Simulation summary

PBE+U run on EuAuSn2 [Cmcm] finished: enthalpy of formation = -0.6 eV per atom
PBEsol run on SnSb2O6 [R3], R3 order with 35% unlike pairs finished: enthalpy of formation = -1.3 eV per atom